PBE0-D3(BJ) run on gas-phase reaction W(OtBu)6 + H2O → W(OH)(OtBu)5 + tBuOH finished: absolute value of the TS imaginary frequency = 169 cm-1, O-H distance of the breaking bond at the TS = 1.065 Å, W-O distance of the breaking bond at the TS = 2.202 Å, forming O-H bond length in the transition state = 1.308 Å, forming W-O bond length in the transition state = 2.401 Å
PBE0-D3(BJ) run on gas-phase reaction Ga(tBu)3 + H2O → Ga(tBu)2(OH) + isobutane finished: absolute value of the TS imaginary frequency = 1327 cm-1, O-H distance of the breaking bond at the TS = 1.220 Å, Ga-C distance of the breaking bond at the TS = 2.315 Å, forming C-H bond length in the transition state = 1.453 Å, forming Ga-O bond length in the transition state = 2.027 Å
PBE0-D3(BJ) run on gas-phase reaction Si(OEt)4 + HF → SiF(OEt)3 + EtOH finished: absolute value of the TS imaginary frequency = 465 cm-1, F-H distance of the breaking bond at the TS = 1.273 Å, Si-O distance of the breaking bond at the TS = 1.766 Å, forming O-H bond length in the transition state = 1.087 Å, forming Si-F bond length in the transition state = 2.081 Å
PBE0-D3(BJ) run on gas-phase reaction SiH2Br2 + NH3 → SiH2Br(NH2) + HBr finished: absolute value of the TS imaginary frequency = 118 cm-1, N-H distance of the breaking bond at the TS = 1.237 Å, Si-Br distance of the breaking bond at the TS = 3.474 Å, forming Br-H bond length in the transition state = 1.735 Å, forming Si-N bond length in the transition state = 1.794 Å
PBE0-D3(BJ) run on the gas-phase reaction In(NHMe)3 → InH(NHMe)2 + HN=CH2 finished: absolute value of the TS imaginary frequency = 728 cm-1, C-H distance of the breaking bond at the TS = 1.707 Å, In-N distance of the breaking bond at the TS = 2.278 Å, forming In-H bond length in the transition state = 1.910 Å
PBE0-D3(BJ) run on gas-phase reaction SiCl3(NiPr2) → SiHCl3 + iPrN=CMe2 finished: absolute value of the TS imaginary frequency = 489 cm-1, C-H distance of the breaking bond at the TS = 1.880 Å, Si-N distance of the breaking bond at the TS = 1.821 Å, forming Si-H bond length in the transition state = 1.576 Å
PBE0-D3(BJ) run on gas-phase reaction Hf(MeCp)2Me(OMe) + HF → Hf(MeCp)MeF(OMe) + MeCpH finished: absolute value of the TS imaginary frequency = 538 cm-1, F-H distance of the breaking bond at the TS = 1.127 Å, Hf-C distance of the breaking bond at the TS = 3.701 Å, forming C-H bond length in the transition state = 1.433 Å, forming Hf-F bond length in the transition state = 2.183 Å
PBE0-D3(BJ) run on gas-phase reaction InEt3 + HF → InEt2F + C2H6 finished: absolute value of the TS imaginary frequency = 667 cm-1, F-H distance of the breaking bond at the TS = 1.092 Å, In-C distance of the breaking bond at the TS = 2.376 Å, forming C-H bond length in the transition state = 1.507 Å, forming In-F bond length in the transition state = 2.337 Å